{"formula": "W4S3O5", "case": "neutral vacancy on the O sublattice (site 4 of 4) in a sheet, 36-site supercell", "xc": "DFT (PBEsol)", "remark": "doubtful", "CBM depth below vacuum [eV]": 4.26}
{"formula": "hexagonal HfMoN2", "sg": "P-6m2, No. 187", "xc": "SevenNet-l3i5 (machine-learned potential)", "G_Hill [GPa]": 106.4, "VRH Young's modulus [GPa]": 291.7, "elastic tensor component C11 [GPa]": 487.3, "elastic tensor component C12 [GPa]": 302.0, "elastic tensor component C13 [GPa]": 315.5, "elastic tensor component C33 [GPa]": 550.2}
{"formula": "orthorhombic InGaAlAs3 (010) surface", "sg": "Imm2, No. 44", "case": "10.4 Å thick film", "xc": "DFT (PBEsol)", "CBM depth below vacuum [eV]": 4.25}
{"formula": "cubic actinium dihydride", "sg": "Fm-3m, No. 225", "case": "F at the H position, substituted fraction x = 1/32", "xc": "DFT (r2SCAN)", "substitution energy E_sub [eV]": -4.86}